First-principles data

| Formula | Case | Theory | Remark | Segregation energy from its most stable form, which pushes one Co off its site into an interstice, in bulk CoSi2 (negative if bound) (most stable site) [eV] |
|---|---|---|---|---|
| Si-terminated CoSi2(111)/Ru(0001) coincidence interface containing interstitial B | one impurity atom per 0.86 nm², near-coincidence match of 7:13 surface cells, in-plane rotation 5.2°, misfit accommodated by straining the ruthenium 2% and 2% | PBEsol | not checked against measurements; an idealized interface, with no sites tried inside the Ru; it's nearly two separate defects in one place; it has slipped into the other material's first layer | -1.03 |